Computed values

According to RPBE ΔSCF on r2SCAN+rVV10 geometries, a surface Mo atom (bonded to 10 Mo, and to 2 C and Ru of the adsorbate; 0.1 Å above the adsorbate-free surface's top heavy atom; one of 2 alike) beside intact adsorbed Ru(EtCp)2 on pristine molybdenum (110) substrate (coverage = 0.89/nm2) (remark: its lab check passed, but had no case like this; partly dissociated, with a bond stretched by over 18%) has a core-level Mo 3d5/2 binding energy (from the Fermi level, calibrated to one measured line) of 227.87 eV and a core-level Mo 3d5/2 binding-energy shift (relative to the substrate's own line) of -0.03 eV.
At the PBEsol on rescaled r2SCAN geometries level, a self-supporting film (orientation (110), thickness 0.46 nm) of TiSi2 (Cmcm) (8 atomic planes thick, silicon outermost on each side, initially 0.40 Å from the silicon plane beneath) (remark: this method missed its lab check on elements' work functions) shows a work function of 4.91 eV.
At the DFT-HSE06 level, Cl_O in amorphous In-Ga-Zn-O (In:Ga:Zn = 4:2:3) (n-type limit (E_F at the CBM), references ½Cl2 and ½O2) (remark: a learned potential made the glass; not checked against measurements; some of its traps are shallow in r2SCAN, and may ionise in a larger cell) shows a standard deviation over sites of the formation energy (charge -1) of 0.68 eV.
According to HISS, the Re_Hf defect in monoclinic HfO2 (P21/c) (spin magnetic moments of 2 and 3 μB in charge states -1 and -2, respectively) (remark: a lower electronic state was found; one charge is never the lowest (negative U); the spin is unsure; such values missed their lab check) has a relaxation energy (charge -1, from the geometry of charge -2) of 2.55 eV.
According to transition-state theory on rev-vdW-DF2//r2SCAN+rVV10, the reaction [C6H6N]* + HfCp2Cl2 → Cl* + [C6H6N]Hf(C5H5)2Cl (HfCp2Cl2 = dichlorobis(cyclopentadienyl)hafnium) at a full inhibitor layer of aniline (bound by aniline → C6H6N* + ½ H2; 5.4 per nm²), less one molecule per cell, on clean (111) surface of copper (cell footprint 1.48 nm², gas pressure set to 10 Pa) (remark: not checked against measurements; a surface atom is drawn up, over an unknown barrier; an inhibitor lifts off the surface, over an unknown barrier; an unconfirmed saddle; with estimated vibrations) has a Arrhenius activation energy of the reaction from the adsorbed state (250 °C) of 2.19 eV, a log10 of the rate constant of the reaction from the adsorbed state in s⁻¹ (250 °C) of -8.5, a log10 of the reverse rate constant in s⁻¹ (250 °C) of 5.7 and a log10 of the reaction probability per collision (250 °C) of -21.5.
At the r2SCAN ΔSCF on r2SCAN+rVV10 geometries level, a C atom (in C6H18HfN3; bonded to 3 H and N; one of 6 alike) of the adsorbed product of the step Hf(NMe2)4 → Hf(NMe2)3* + NMe2* on GaN(10-10) (clean surface) (coverage = 1.01/nm2) (remark: its lab check passed, but had no case like this; the product may have lower forms) shows a core-level C 1s binding energy (from the vacuum level of the adsorbate-free surface, calibrated to one measured line) of 291.36 eV.
According to rev-vdW-DF2, atomic Si adsorbed on Mo/Si-terminated tetragonal MoSi2(110) has a shortest bond from adsorbate Si to surface Si of 2.28 Å and a shortest bond from adsorbate Si to surface Mo of 2.83 Å.
At the ωB97M-V//r2SCAN+rVV10 level, the reaction Hf* + 4 F* + 2 NH3(g) → Hf vacancy + HfF4(NH3)2(g) at a top Hf atom (originally bonded to already come out onto the surface, 6.3 Å from its site, and has 6 F) on fluorinated monoclinic HfO2(-111), with 18.3 F per nm² (in a rebuilt form of the surface, 1.31 nm² cell) (remark: not checked against measurements; the surface has many rebuilt forms, and lower ones may exist; the surface is metastable, as it has a lower form) shows an overall reaction energy per atom removed of 0.92 eV.
According to PBE0-D3(BJ)//ωB97X-D3(BJ), the gas-phase ligand exchange Mo((CH3)3CN)2(N(CH3)2)2 + Si2H6 → MoH((CH3)3CN)2(N(CH3)2) + CH3N(CH3)SiH2SiH3 (remark: not checked against measurements) has an activation enthalpy at 298 K (from separated reactants, singlet path) of 30.8 kJ/mol.
According to PBE0-D3(BJ)/SMD//B3LYP-D4 with 12 explicit outer waters, the aqueous equilibrium [La(H2O)9]³⁺ + H2PO4⁻ ⇌ [La(H2PO4)(H2O)8]²⁺ + H2O (ligand, in any protonation state: phosphate) (remark: the same calculation in ωB97M-V/SMD missed its lab check; the method's mean absolute error on like measurements is 2.2 log units) has a log10 of the binding constant at 25 °C of 2.4.
According to DFT (LDA), polar orthorhombic (Pca21) Hf0.5Zr0.5O2 with Fe on 6.25% of the cation sites and compensating vacancies on 1.56% of the O sites (stress-free, one quasi-random Hf15Zr15Fe2O63 cell, single domain, axis 1 the long one and 3 along the polarization as counted from fluorite) (remark: not checked against measurements) has a piezoelectric constant d33 of -3.3 pm/V, a piezoelectric constant d31 of -3.3 pm/V, a piezoelectric constant d32 of -2.7 pm/V, a piezoelectric constant d15 of -3.4 pm/V, a piezoelectric constant d24 of 9.0 pm/V and a piezoelectric constant d33,f of a clamped film (along c) of -5.14 pm/V.
According to optB88-vdW//rev-vdW-DF2, CH adsorbed on the Ir (111) facet (remark: the same calculation in rev-vdW-DF2 missed its lab check) has a formation energy (against CH4(g) and H2(g)) of 0.49 eV.
According to PBE0-D4//rev-vdW-DF2, the vaporization of solid ZnCl2 according to 2 ZnCl2(s) → Zn2Cl4(g) (2-formula-unit primitive cell of the layered P42/nmc crystal) (remark: the same calculation in rev-vdW-DF2 missed its lab check on differences between like compounds) has a static sublimation energy (no vibrations) of 209.8 kJ/mol and a sublimation enthalpy at 298 K of 204.9 kJ/mol.
According to ωB97M-V//ωB97X-D3(BJ), the reactant complex of the gas-phase protolysis Cu(iPr-amd) + CH3OH → Cu(CH3O) + HiPr-amd (singlet; HiPr-amd: N,N'-diisopropylacetamidine, iPr-amd: N,N'-diisopropylacetamidinate) (remark: not checked against measurements) has an enthalpy at 298 K relative to the separated reactants of -86.9 kJ/mol.
According to HSE06 on r2SCAN geometries, a Zn atom (bonded to 4 O at 1.97 to 2.03 Å) in melt-quenched amorphous InGaZnO4 (quench rate 3 K/ps) (quenched, defect-free, sample ID 5) (remark: such values missed their lab check; a learned potential made the glass) has a quadrupole coupling C_Q of ⁶⁷Zn of 28.2 MHz.
At the PBEsol on r2SCAN+rVV10 geometries level, perovskite CaTiO3 ((110) film at +2% biaxial strain, space group Pna21, pseudocubic axes a ≤ b) (remark: this method missed its lab check) shows an optical permittivity along a of 6.21, an optical permittivity along b of 6.21 and an optical permittivity along c of 5.86.
At the B3LYP-D4/C-PCM with no outer waters level, [NbOF(OH)4]2- in aqueous media (octahedral coordination, spin singlet) shows a bond length from Nb to F of 2.146 Å, a bond length from Nb to oxo of 1.773 Å, a shortest bond length from Nb to hydroxide of 2.018 Å and a longest bond length from Nb to hydroxide of 2.068 Å.
At the DFT-r2SCAN level, the P21/c monoclinic phase of Hf0.5Zr0.5O2 with Be dopants at 3.12% of cation sites and charge-neutralizing O vacancies at 1.56% of sites (epitaxial constraint: polar phase (111), biaxial strain -2%, orientation of lowest energy for this phase, 1 SQS, Zr16Hf15BeO63) (remark: not checked against measurements; the monoclinic phase is strongly distorted) shows a shortest edge of the pseudocubic cell of 5.076 Å, a middle edge of the pseudocubic cell of 5.146 Å and a longest edge of the pseudocubic cell of 5.340 Å.
According to r2SCAN ΔSCF on r2SCAN+rVV10 geometries, a Zr atom (in Cl3Zr; bonded to 3 Cl, and to 3 O of the surface) of the adsorbed product of the step O-H* + ZrCl4 → O-ZrCl3* + HCl on hydroxylated α-Al2O3 (0001) facet with bridge-bonded OH at a surface concentration of 15.3/nm² (coverage = 0.73/nm2) (remark: its lab check passed, but had no case like this; its calibration, in a metal, may not carry over; the product may have lower forms; less sure for a transition metal in a compound) has a core-level Zr 3d5/2 binding energy (from the vacuum level of the adsorbate-free surface, calibrated to one measured line) of 186.30 eV.
According to DFT-r2SCAN, fcc Cu(111) capped by fcc Ir(111) (most stable of 3 small samples, stacked bottom to top, 13:12 surface unit cells, max. strain 1.7%, 16° twist between close-packed directions, the two interfacial planes randomly intermixed (~25% of atoms exchanged)) (remark: the mixing is imposed, and needn't be stable) has a shortest Cu-Ir distance (between the lower Cu and the upper Ir) of 2.41 Å.
At the LDA on PBEsol geometries level, a random distribution of interstitial hydrogen in NiSi2 (Fm-3m) (5.8 defects per 100 lattice sites) shows a density of states at the Fermi level of 0.26 states/(eV atom).
According to r2SCAN-D4//ωB97X-D3(BJ), the gas-phase dissociative electron attachment e⁻ + Mg(OMe)2 → Mg(OMe) + OCH3⁻ (remark: not checked against measurements) has a thermochemical threshold energy at 0 K of 2.36 eV.
According to r2SCAN+rVV10, HCOOH adsorbed on amorphous SiO2 with 4.1×10¹⁴ OH/cm² (surface cell area 1.45 nm²) (remark: one patch of a glass that a learned potential made; the slab has a lower form) has a shortest distance from the molecule's O to the surface's H of 1.73 Å, a shortest distance from the molecule's H to the surface's O of 1.77 Å and a net Bader charge of the adsorbed molecule of 0.01 e.
At the LAK on r2SCAN geometries level, an O atom (bonded to 2 In and 1 Ga; 2.66 Å from the defect) at interstitial H (charge +1; as a hydroxyl; nearest metals In at 2.6 Å, In at 2.6 Å, In at 2.9 Å, In at 3.2 Å and Ga at 3.4 Å) in amorphous InGaO_x (In/Ga = 2/1) (remark: such values missed their lab check; a learned potential made the glass) shows a quadrupole coupling C_Q of ¹⁷O of 4.18 MHz.
At the HSE06 at r2SCAN's lattice level, the As_Te–H_i complex in CdTe (charge 0, C3v symmetry, local vibrational mode: the highest of 3, mainly a stretch of As-H) shows a harmonic wavenumber (64-site cell, one k-point) of 2098 cm-1.
At the RPBE on r2SCAN+rVV10 geometries level, one Ta atom on free-standing monolayer h-BN with a V_B + 3 O complex (single B vacancy, 3 rim atoms replaced by O) (remark: not checked against measurements; assumes that the spin changes freely) shows a barrier to pass through the sheet from its deepest site of 2.04 eV.
According to PBEsol ΔSCF on r2SCAN+rVV10 geometries, a surface Co atom (bonded to 7 Si, and to Mo of the adsorbate; 0.5 Å below the adsorbate-free surface's top heavy atom) beside intact adsorbed MoO2Cl2 on bare CoSi2(111), ending in a Si-Co-Si trilayer (coverage 0.91 per nm²) (remark: its lab check passed, but had no case like this; partly dissociated, with a bond stretched by over 18%) has a core-level Co 2p3/2 binding-energy shift (relative to the substrate's own line) of -0.10 eV.
At the PBE0-D3(BJ) level, the gas-phase reaction Hf(NMe2)4 + H2S → Hf(NMe2)3(SH) + HNMe2 shows a magnitude of the transition state's imaginary frequency of 369 cm-1, a S-H distance in the transition state (breaking bond) of 1.488 Å, a Hf-N distance in the transition state (breaking bond) of 2.122 Å, a N-H distance in the transition state (forming bond) of 1.553 Å and a Hf-S distance in the transition state (forming bond) of 3.087 Å.
According to r2SCAN+rVV10, the reaction NH2* + H* → NH3(g) (recombinative desorption) at two neighbouring top atoms (Ga-NH2 and Ga-H) on otherwise hydrogen-terminated GaN(0001) surface with one substitutional aluminum atom on the nearest same-sublattice top-layer site not bonded to the reaction site (three-quarters of the surface atoms H-terminated, A = 1.05 nm² per cell) (remark: this method missed its lab check on barriers; the surface rearranged as it relaxed) has an activation barrier (from the start of the path) of 1.68 eV, a reverse barrier (from the adsorbed products) of 0.48 eV and an overall barrier (largest rise from any state to a later one, desorption included) of 2.95 eV.
At the rev-vdW-DF2 level, the reaction Ta((CH3)3CNH)(NH)* → Ta((CH3)3CN)(NH)* + H* on N-terminated ε-TaN(10-11) (remark: this method puts whole depositions too far uphill) shows a reaction energy (each species adsorbed separately) of -0.84 eV.
At the scalar-relativistic r2SCAN level, an isolated pair of neutral Fe and Hg atoms (lowest electronic state found) shows a highest occupied orbital energy (0.35 Å apart) of -4.39 eV, a highest occupied orbital energy (0.4 Å apart) of -4.85 eV, a highest occupied orbital energy (0.45 Å apart) of -5.00 eV, a highest occupied orbital energy (0.5 Å apart) of -5.23 eV, a highest occupied orbital energy (0.6 Å apart) of -5.44 eV and a highest occupied orbital energy (0.7 Å apart) of -4.90 eV.
At the optB88-vdW//r2SCAN+rVV10 level, the reaction MoOF3* + H2 → MoHF3(OH)* on β-Si3N4(0001) with 6.0 OH and 6.0 NH per nm², carrying the product of O-H* + MoOF4 → O-MoOF3* + HF (surface cell area 1.50 nm²) (remark: not checked against measurements; the precursor's own reaction is doubtful; the slab has a lower form) shows an activation barrier (from the adsorbed state) of 2.23 eV, a transition-state energy (relative to the separated reactants) of 2.11 eV and a reaction energy (from the separated reactants to the adsorbed products, with the surface annealed) of 1.12 eV.